DFT results

r²SCAN predicts that Y2SiSe [I41/amd, no. 141] has a colour CIELAB (L*) of 65, a colour CIELAB (a*) of 0.00, a colour CIELAB (b*) of -2 and a colour CIELAB (C*) of 2.

r²SCAN predicts that Pb3ZrTi2O9 [Cm] has a hole mass (along b) of 0.47 m_e, a hole mass (at 32° from the normal to the ab plane) of 0.50 m_e and a hole mass (at 32° from a) of 1.2 m_e.

r²SCAN gives TlOs(SO4)2 [C2/m, no. 12] an energy above hull of 39 meV/atom, a cohesive energy of 4.42 eV/atom, a density of 5.61 g/cm³ and a formation energy with spin-orbit coupling of -1.178 eV/atom.

r²SCAN gives Ti4NiZn5 intermetallic [P4/mmm, no. 123] a unscreened plasma energy of free electrons of 4.23 eV, a least unscreened plasma energy over polarisations of 3.06 eV, a lowest plasmon of 15.00 eV, a plasmonic quality −ε1/ε2 at 633 nm of 0.05, a sunlight absorbed by an opaque piece of 43 % and a daylight through a 10 nm film of 29 %.

r²SCAN predicts that the strontium rhodium palladium arsenide SrRhPdAs2 [I-4m2, no. 119] has a nearest neighbours (Pd–As) of 2.50 Å, a nearest neighbours (Rh–As) of 2.50 Å and a nearest neighbours (Sr–As) of 3.36 Å.

r²SCAN predicts that the cesium beryllium indium fluoride CsBe2InF8 [C2/m, no. 12] has an electrons per atom (filled shells, F 2p) of 5.6 and a band centre from the valence band top (filled shells, F 2p) of -1.85 eV.

r²SCAN predicts that ScHf2Fe intermetallic [Cmcm, no. 63] has a largest spin moment within a sphere of 1.69 μB.

HSE gives Ba2Zn2As2O [C2/m, no. 12] a calculated least direct gap of 1.48 eV and a calculated band gap with spin-orbit coupling of 1.42 eV.

r²SCAN gives Pd3CuZn4 [P4/mmm] a bulk modulus of 153 GPa.

r2SCAN+U gives SrFe3(P2O7)2 [P21/c] a hole mass (along b) of 15 m_e.

r²SCAN gives the yttrium iridium silicide Y2Ir3Si5 [Ibam, no. 72] a resistivity times mean free path along worst axis of 36.0 ×10⁻¹⁶ Ω m².

r²SCAN gives Pt2Ga3 intermetallic [P-3m1, no. 164] an elastic constant (C11) of 201 GPa, an elastic constant (C12) of 115 GPa, an elastic constant (C13) of 129 GPa, an elastic constant (C33) of 224 GPa, an elastic constant (C44) of 51.1 GPa and an elastic constant (C14) of -3.8 GPa.

r2SCAN+rVV10 gives TlPuH2Cl8 [P-1, no. 2] a net moment of 0.25 μB per atom.

r²SCAN predicts that ZrSi (zirconium monosilicide) [Pnma, no. 62] has a plasma frequency of 2.50 eV, a rms Fermi velocity of 3.94 ×10⁵ m/s, a resistivity times mean free path of 34.1 ×10⁻¹⁶ Ω m², a lowest plasma frequency of 2.16 eV, a highest plasma frequency of 2.67 eV and a resistivity times mean free path along best axis of 28.8 ×10⁻¹⁶ Ω m².

r²SCAN predicts that KBaPO4 [Pnma] has a mean electron mass of 0.50 electron masses.

r2SCAN+rVV10 gives Ba3Sb2Se7 [C2/c, no. 15] an elastic constant (C11) of 46.4 GPa, an elastic constant (C12) of 10.9 GPa, an elastic constant (C13) of 10.6 GPa, an elastic constant (C22) of 57.0 GPa, an elastic constant (C23) of 12.3 GPa and an elastic constant (C33) of 54.7 GPa.

r2SCAN+U predicts that CuMgSi2O6 [C2/c] has a net moment of 0.00 μB per atom.

r²SCAN predicts that Nb2MoCr intermetallic [P4/mmm, no. 123] has a nearest neighbours (Nb–Cr) of 2.73 Å and a nearest neighbours (Nb–Mo) of 2.76 Å.

r2SCAN+rVV10 predicts that the cadmium bismuth antimonide CdBiSb [P1, no. 1] has a permittivity at 633 nm (ε1) of -21 and a permittivity at 633 nm (ε2) of 27.

r2SCAN+rVV10 shifted to the HSE06 gap predicts that the calcium arsenide Ca5As4 [Cmce, no. 64] has a refractive index at long wavelengths of 2.95, an electronic permittivity of 8.70, a refractive index at 589 nm of 3.27, a birefringence at long wavelengths of 0.086, a birefringence at 589 nm of 0.082 and an onset of direct absorption at 1 per μm of 1.31 eV.

r2SCAN+U gives the zinc iron vanadium oxide Zn2FeV3O8 [R-3m, no. 166] an elastic constant (C11) of 299 GPa, an elastic constant (C12) of 141 GPa, an elastic constant (C13) of 129 GPa, an elastic constant (C33) of 287 GPa, an elastic constant (C44) of 58.5 GPa and an elastic constant (C14) of 14.4 GPa.

r²SCAN gives the iron cobalt rhodium nitride Fe2CoRhN [P4/mmm, no. 123] a magnetisation of 1.78 T and a spin polarisation at Fermi level of -69 %.

r2SCAN + spin-orbit coupling gives the magnesium molybdenum oxide Mg3MoO6 [R3, no. 146] a r2SCAN gap with the coupling of 2.79 eV.

r²SCAN gives the scandium iridium germanide Sc6Ir5Ge [Immm, no. 71] an interband ε2 (3 eV) of 7.9 and an interband ε2 (5 eV) of 16.

r²SCAN gives FeCo2Rh9 intermetallic [P4/mmm, no. 123] a states at the Fermi level of 0.85 per eV per atom.

r²SCAN gives Gd6C3Cl5 [C2/m, no. 12] a log moment slope with log volume of 0.02 and a hydrostatic bulk modulus of 47.3 GPa.

r²SCAN predicts that TiV4Mo3 [P4/mmm] has a net moment of 0.27 μB per atom.

r²SCAN predicts that Sr3Ni4Ga2 intermetallic [C2/m, no. 12] has an absorption of a small sphere in water (400 to 700 nm) of 24 μm²/μm³ and an absorption of a small sphere in water (700 to 1350 nm) of 6.0 μm²/μm³.

HSE gives Cs2PbCoBr6 [C2/m] a calculated least direct gap of 3.29 eV and a calculated band gap with spin-orbit coupling of 3.22 eV.

r2SCAN+rVV10 predicts that Cd2GeS4 [I-42m, no. 121] has a mean electron mass of 0.26 electron masses.

r²SCAN predicts that NaAlSi3O8 [P-1] has a mean Bader charge (Na) of 0.91 e, a mean Bader charge (Al) of 2.58 e, a mean Bader charge (Si) of 3.35 e and a mean Bader charge (O) of -1.69 e.

r2SCAN+rVV10 gives the potassium copper phosphide K2CuP [Cmcm, no. 63] an electron density of states mass of 0.49 m_e, an effective density of conduction states at 300 K of 8.6e+18 per cm³, a distance to the next conduction band of 0.49 eV, a hole mass of 3.1 m_e, a hole density of states mass of 2.8 m_e and an effective density of valence states at 300 K of 1.2e+20 per cm³.